Computed values

compound	symmetry	case	theory	result
Dy2O3	Ia-3	C on Dy's site, on the 24d site with 6 O neighbours at a mean 2.28 Å	DFT (r2SCAN)	minimum C–O interatomic distance in charge state +1 1.28 Å; C displacement from the ideal lattice site, charge state +1 1.21 Å; minimum C–O interatomic distance in charge state -1 1.31 Å; C displacement from the ideal lattice site, charge state -1 1.75 Å; minimum C–O interatomic distance in charge state -2 1.38 Å; C displacement from the ideal lattice site, charge state -2 1.96 Å
cubic Y2O3	Ia-3	C on O's site	DD-RSH-CAM	minimum C–O interatomic distance in charge state +4 1.29 Å; C displacement from the ideal lattice site, charge state +4 2.22 Å; minimum C–O interatomic distance in charge state +2 1.33 Å; C displacement from the ideal lattice site, charge state +2 1.23 Å; minimum C–Y interatomic distance in charge state 0 2.33 Å; C displacement from the ideal lattice site, charge state 0 0.18 Å